Calculated properties

the reaction Ru(cymene)(chd)* → Ru(cyclo[C(CH(CH3)2)CHCHC(CH2)CHCH])(chd)* + H* on Ru(0001) precovered with 10.1 H per nm², 1.59 nm² cell, chd: 1,3-cyclohexadiene, cymene: p-cymene by harmonic transition-state theory on rev-vdW-DF2 (remark: this method missed its lab check on clean surfaces' barriers; the search may have missed a lower arrangement of the layer; any barrier to entering the layer is left out; may be too fast, as any rise to the separated fragments isn't counted) → log10 of the reaction probability per collision from the gas (300 °C, if the layer doesn't block it) 0.0
elementary step HF* → F* + H* on C/Mo(110) (C precoverage 11.6 nm⁻²), 1.12 nm² cell by harmonic transition-state theory on optB88-vdW//rev-vdW-DF2 (remark: the same calculation in rev-vdW-DF2 missed its lab check on clean surfaces' barriers; the layer has a lower arrangement that the search missed; the surface itself rearranges; counts from the reactant's rearranged layer; the search may have missed a lower arrangement of the layer; may include a further rebuilding of the surface; any barrier to entering the layer is left out) → log10 of the reaction probability per collision from the gas (300 °C, if the layer doesn't block it) -0.6